Simulation summary

- bare m-ZrO2(-111) surface, C atom (bonded to 2 O and C, and to O of the surface) of intact adsorbed CF3COOH, coverage = 0.75/nm2: HSE06 ΔSCF on r2SCAN+rVV10 geometries (remark: not checked against measurements; at best metastable, as a reacted form is lower; a bond of the surface opens) core-level C 1s binding-energy shift (relative to C bonded to 2 O and C in gaseous CF3COOH) -1.80 eV
- ZnO(0001) (wurtzite, hydroxylated, 5.6 bridging OH/nm²), C atom (in C4H10AlO; bonded to H, O and 2 C) of the adsorbed product of the step O-H* + AlMe2(OiPr) → O-AlMe(OiPr)* + CH4, coverage = 0.92/nm2: r2SCAN ΔSCF on r2SCAN+rVV10 geometries (remark: not checked against measurements; the slab has an unscreened polarization field; the product may have lower forms) core-level C 1s binding-energy shift (relative to C bonded to H, O and 2 C in gaseous AlMe2(OiPr)) -2.07 eV, initial-state part of the C 1s shift (relative to C bonded to H, O and 2 C in gaseous AlMe2(OiPr)) -0.85 eV, final-state (screening) part of the C 1s shift (relative to C bonded to H, O and 2 C in gaseous AlMe2(OiPr)) -1.22 eV
- hydroxylated (-111) face of monoclinic-phase HfO2 bearing 2.3 terminal and 2.3 bridging OH groups per square nanometer, C atom (in C10H24N3W; bonded to 3 H and C; 2.3 Å above the adsorbate-free surface's top heavy atom; one of 3 alike) of the adsorbed product of the step O-H* + W(NtBu)2(NMe2)2 → O-W(NtBu)2(NMe2)* + HNMe2, coverage = 0.76/nm2: r2SCAN ΔSCF on r2SCAN+rVV10 geometries (remark: not checked against measurements; the product may have lower forms) core-level C 1s binding-energy shift (relative to C bonded to 3 H and C in gaseous W(NtBu)2(NMe2)2) -0.54 eV, initial-state part of the C 1s shift (relative to C bonded to 3 H and C in gaseous W(NtBu)2(NMe2)2) 0.35 eV, final-state (screening) part of the C 1s shift (relative to C bonded to 3 H and C in gaseous W(NtBu)2(NMe2)2) -0.89 eV
- bare, unpassivated (100) TiN, C atom (in C2H6N; bonded to 3 H and N; C-N 1.46 Å; one of 3 alike) of the adsorbed product of the step Hf(NMe2)3* → Hf(NMe2)2* + NMe2* (earlier: Hf(NMe2)4 dissociates at its bond to NMe2), coverage = 0.86/nm2: PBEsol ΔSCF on r2SCAN+rVV10 geometries (remark: not checked against measurements; the program warned about the relaxation's electronic state; the product may have lower forms) core-level C 1s binding-energy shift (relative to C bonded to 3 H and N in gaseous Hf(NMe2)4, a mean over 8 such atoms, after adding the adsorbate-free surface's work function) -2.31 eV